Simulation summary

Formula  System  Method  Remark  Change in the ferromagnetic slab's spin moment on coating [μB per molecule]
bare Ni(111) substrate  ordered monolayer of the phosphonic acid C2H7O3P (R-PO(OH)2 → RPO3H* + ½ H2, R = ethyl), 4.81 molecules per square nanometre, with 1 in the computational cell  r2SCAN+rVV10 on rev-vdW-DF2 geometries  not checked against measurements; uncertain by about 0.2 μB  0.1
bare Co(0001) substrate  ordered monolayer of the carboxylic acid C12H22O2 (R-COOH → RCOO* + ½ H2, R = undec-10-enyl), 5.44 molecules per square nanometre, with 2 in the computational cell  optB88-vdW on rev-vdW-DF2 geometries  not checked against measurements; uncertain by about 0.2 μB  -0.1